{"formula": "Sr2Pt", "sg": "R-3m", "xc": "HSE06", "remark": "doubtful: it includes the strain energy of another functional's geometry", "formation energy [eV per atom]": -0.6}
{"formula": "W3Pt2Ni", "sg": "P4/mmm", "xc": "r2SCAN+rVV10", "formation energy [eV per atom]": -0.1}
{"formula": "Au4In4TeSe7", "sg": "Pm", "xc": "r2SCAN", "remark": "doubtful: it includes the strain energy of another functional's geometry", "formation energy [eV per atom]": -0.5}
{"formula": "Ta3WO8", "sg": "I4/mmm", "xc": "HSE06", "formation energy [eV per atom]": -2.1}
{"formula": "In3AsSb2", "sg": "Cm", "xc": "HSE06", "remark": "doubtful: it includes the strain energy of another functional's geometry", "formation energy [eV per atom]": 0.0}
{"formula": "Ca2BiTaO6", "sg": "Amm2", "xc": "PBEsol", "formation energy [eV per atom]": -2.4}
{"formula": "La2CoCuSi4", "sg": "Amm2", "xc": "r2SCAN", "formation energy [eV per atom]": -0.7}
{"formula": "CaAlSbS", "sg": "R3m", "xc": "PET-OMat-S (machine-learned potential)", "formation energy [eV per atom]": -1.0}